First-principles data

Formula & Symmetry & Method & Result \\
\hline
BiAuPdRh & F-43m, No. 216 & r2SCAN & average Bader charge of Rh -0.19 e; average Bader charge of Pd -0.14 e; average Bader charge of Au -0.32 e; average Bader charge of Bi 0.65 e \\
VP2O4Cl7 & P-1 & r2SCAN+rVV10 shifted to the HSE06 gap & long-wavelength refractive index 1.81; high-frequency relative permittivity 3.28; n at 589 nm 1.87; long-wavelength Δn 0.092; birefringence at a wavelength of 589 nm 0.143; reciprocal dispersive power 14 \\
Gd$_2$O$_6$Se & I-42m, No. 121 & HSE06 & calculated minimum vertical gap between the valence and conduction bands 5.76 eV \\
Sc$_5$SiS$_4$ & I4/m, No. 87 & r2SCAN & reflectivity for light of wavelength 450 nm 33 %; reflectivity for light of wavelength 550 nm 32 %; reflectivity for light of wavelength 633 nm 26 %; reflectivity for light of wavelength 650 nm 24 % \\
Na2MgUSe4 & P2/m & r2SCAN+rVV10 & distance between the nearest magnesium and selenium atoms 2.78 Å; distance between the nearest uranium and selenium atoms 2.79 Å; distance between the nearest sodium and selenium atoms 2.96 Å \\
C$_{24}$H$_{16}$Cl$_2$Cu$_2$N$_2$O$_2$ & P-1, No. 2 & r2SCAN+rVV10 & calculated electronic band gap 0.94 eV \\
C$_{16}$H$_{12}$O$_{10}$ & P-1, No. 2 & r2SCAN+rVV10 & m$_e$* at 13° from c 6.7 mₑ; effective mass of electrons at an angle of 24° to the normal of the (100) plane 11 mₑ; electron effective mass at 27° from [110] 28 mₑ \\
C12H16ClN & P21 & r2SCAN+rVV10 & splitting of the top two valence bands 0.14 eV \\
HgCr$_2$P$_4$O$_{14}$ & P-1, No. 2 & r2SCAN+U & electron occupation of the 2p subshell per oxygen atom 5.0; band center ε_2p − E$_{VBM}$ of occupied O states -4.06 eV \\
ZnBiF$_6$ & R-3, No. 148 & r2SCAN & abs(C$_Q$) for Zn 1.76 MHz; position of the highest-frequency peak in the zinc NQR spectrum 0.527 MHz; EFG tensor eigenvalue V$_{zz}$ for F 15.2 ×10²¹ V/m²; F quadrupolar asymmetry parameter η$_Q$ 0.14 \\
Ba12SrCa3Ru8O36 & P-3m1 & r2SCAN & mean atoms-in-molecules (AIM) basin volume for Ba 23.5 Å3; mean atoms-in-molecules (AIM) basin volume for Sr 15.6 Å3; mean atoms-in-molecules (AIM) basin volume for Ca 10.5 Å3; mean atoms-in-molecules (AIM) basin volume for Ru 9.6 Å3; mean atoms-in-molecules (AIM) basin volume for O 13.6 Å3 \\
TiCoF$_6$ & R-3, No. 148 & r2SCAN+U & electron occupation of the 3d subshell per cobalt atom 7.1; band center ε_3d − E$_{VBM}$ of occupied Co states -2.03 eV; electron occupation of the 3d subshell per titanium atom 1.7; band center ε_3d − E$_{VBM}$ of occupied Ti states -4.98 eV; electron occupation of the 2p subshell per fluorine atom 5.6; band center ε_2p − E$_{VBM}$ of occupied F states -3.90 eV \\
CaMg2Sn2 & I4/mmm & r2SCAN & DOS at E$_F$ with SOC 0.30 per eV per atom \\
Mo$_6$MgTe$_6$ & C2/m, No. 12 & r2SCAN+rVV10 & V/N 25.3 Å³/atom \\
Ca2SnP & Cmcm & r2SCAN+rVV10 & DOS at E$_F$ with SOC 0.21 per eV per atom \\
GaZr$_2$Sb$_3$ & P-4m2, No. 115 & r2SCAN & resistivity × MFP, worst axis 107 ×10⁻¹⁶ Ω m² \\